Calculated properties

HISS predicts that MnAu2 in I4/mmm (on the lattice of TiAu2) (remark: without LO-TO splitting) has a highest zone-center phonon of 177 cm-1.
r²SCAN predicts that Ti2Nb2Ru in R-3m has a volume of 16.4 Å³/atom.
rev-vdW-DF2 predicts that Sr2PdPtBi2 in Pc has a computed band gap of 0.00 eV.
HSE06 predicts that Li₂TlAlSe₂S₂ in No. 5 (remark: without LO-TO splitting) has a highest zone-center phonon of 449 cm-1.
PBEsol+DMFT predicts that RuNi in No. 59 has a largest lasting moment of a d shell in the paramagnet of 0.134 μB, a largest instantaneous moment of a d shell of 1.573 μB and a mass enhancement of the quasiparticles of 1.471.
PET-OMat-S (machine-learned potential) predicts that TaVIr₂O₈ in No. 71 (+0.5% isotropic strain within the (001) plane) has a volume of 11.4 Å³/atom.
PET-MAD-S 1.6 (machine-learned potential) gives Ga₂Al₂N₃As in No. 156 (+2% isotropic strain within the (0001) plane) a volume of 13.5 Å³/atom.
r²SCAN gives ZnIn₃AsS₄ in No. 1 a lowest optical phonon at the zone centre (negative if imaginary) of 68.84 cm⁻¹, a mean electronic relative permittivity of 6.321 and a long-wavelength refractive index (mean over directions) of 2.514.